ωB97M-V//PBE0-D3(BJ) gives the gas-phase reaction GeH3I → GeH3 + I a bond dissociation enthalpy (BDE) at 298 K of 263.3 kJ mol⁻¹, a reaction Gibbs energy, ΔrG, at T = 298 K and p = 1 bar of 226 kJ mol⁻¹, a reaction Gibbs energy, ΔrG, at T = 500 K and p = 1 bar of 200 kJ mol⁻¹ and a reaction Gibbs energy, ΔrG, at T = 700 K and p = 1 bar of 174 kJ mol⁻¹. RPBE//r²SCAN+rVV10 gives the reaction Al* + 3 F* + 3 SiBr4(g) → Al vacancy + AlBr3(g) + 3 SiFBr3(g) at a top Al atom (originally bonded to 5 F) on α-AlF3(01-12), five-coordinated site (lateral cell area of 1.92 nm²) (remark: r2SCAN+rVV10 missed its lab check on which materials etch) an overall reaction energy per atom removed of 2.46 eV. LAK on r²SCAN geometries predicts that a Zn atom (bonded to 5 O; 3.26 Å from the defect) at an O vacancy holding one H (charge +1; as H on metal; the missing O was bonded to 2 Ga and 2 Zn; nearest metals Ga at 1.8 Å, Ga at 1.9 Å, Zn at 2.6 Å, Zn at 3.3 Å and Zn at 3.6 Å) in a-InGaZnO4 (low density, 5.24 g/cc) (remark: such values missed their lab check; a learned potential made the glass) has a ⁶⁷Zn quadrupole coupling constant (C_Q) of 10.0 MHz. r²SCAN+rVV10 gives the band of the Al-O stretch of OH bonded to two Al and Hf (mixed with the skeletal bend at Al bonded to six O; the higher in wavenumber of 2 such; one mode per cell) at the reacting site after the step O-H* + O-HfCl3* → (O)2HfCl2* + HCl (earlier: HfCl4 binds at O-H and loses Cl as HCl) on hydroxylated α-Al2O3(0001), with 15.3 bridging OH per nm² (1.4 nm² cell) (remark: the product may have lower forms) a mean bond distance of the stretching bonds of 1.818 Å and a bond-projected interatomic force constant in Cartesian coordinates of 10.8 eV/Å². transition-state theory on r²SCAN+rVV10 gives the reaction Si-O + NH3 → Si-NH2 + H-O of one molecule with one Si-O bond in normal-density amorphous SiO2 generated by bond switching (for cleavage of one 1.63 Å bond selected for a low transition-state energy, where the attacked Si has 4 O neighbors and the departing O has 2 Si neighbors, with an Si–O–Si angle of 131°) (remark: not checked against measurements; the glass is a bond-switching model; may be several orders of magnitude too high; no tunnelling or back reaction) a log10 of the first-order rate constant in s⁻¹ at 25 °C for a molecule adjacent to the bond of -4.2 and a log10 per-bond rate (s⁻¹, equilibrated with 1 bar of gas, 25 °C) of -4.6. rev-vdW-DF2 gives Hf(MeCp)(NH) adsorbed on Hf/N-terminated HfN(100) a total net Bader charge summed over the adsorbate atoms of -0.44 e, an adsorption-induced work function change at a coverage of one adsorbate per 1.03 nm² of 0.28 eV and a highest adsorbate normal-mode frequency (harmonic approximation) of 3440 cm⁻¹. r²SCAN+rVV10//rev-vdW-DF2 gives the elementary step CH2C(O)CHC(CH2)O* + * → CH2C(O)CHC(CH)O* + H* on Mo(111) (remark: not checked against measurements) a ΔE_rxn (species adsorbed separately) of 0.00 eV. RPBE ΔSCF on r²SCAN+rVV10 geometries gives a Si atom (bonded to O and 3 C) of intact adsorbed SiMe3(OH) on bare RuAl (110) substrate (surface concentration Γ = 1.00 nm⁻²) (remark: not checked against measurements; the hole is probably overscreened in this small cell) a core-level Si 2p3/2 binding-energy shift (relative to Si bonded to O and 3 C in gaseous SiMe3(OH), after adding the adsorbate-free surface's work function) of -0.38 eV.